First-principles data

V6SnP [#200] | r2SCAN | real permittivity ε′ at 633 nm: -2.9 | imaginary permittivity ε″ at 633 nm: 34
HfNbGe2Sb2 [P4mm] | r2SCAN | interband part of Im ε(ω) at a photon energy of 3 eV: 23 | interband part of Im ε(ω) at a photon energy of 5 eV: 17
Ca2Pd4Sb3 [#64] | r2SCAN | interband part of Im ε(ω) at a photon energy of 3 eV: 9.9 | interband part of Im ε(ω) at a photon energy of 5 eV: 7.9
NpH2Cl8 [C2/m] | r2SCAN+rVV10 | formation energy from the elements: -1.25 eV per atom
Ra2CmSbO6 [Fm-3m] | r2SCAN | ΔE_hull: 0.0 meV/atom | E_coh: 5.40 eV per atom | theoretical density: 9.43 g/cm3 | net magnetisation: 0.00 μB per formula unit | heat of formation with spin-orbit effects included: -2.761 eV per atom
Na3LiNp2Te6 [C2/m] | r2SCAN+rVV10 | average net Bader charge per Na atom: 0.85 e | average net Bader charge per Li atom: 0.91 e | average net Bader charge per Np atom: 1.68 e | average net Bader charge per Te atom: -1.14 e
Rb3Fe2Se4 [#62] | r2SCAN+rVV10 | 4p orbital population per Rb atom (occupied states): 6.0 | centroid of the occupied Rb 4p PDOS (E_VBM = 0): -11.04 eV | 3d orbital population per Fe atom (occupied states): 6.3 | centroid of the occupied Fe 3d PDOS (E_VBM = 0): -3.35 eV | 4p orbital population per Se atom (occupied states): 5.1 | centroid of the occupied Se 4p PDOS (E_VBM = 0): -2.09 eV
Th7Os3 [#186] | r2SCAN | formation energy from the elements: -0.35 eV per atom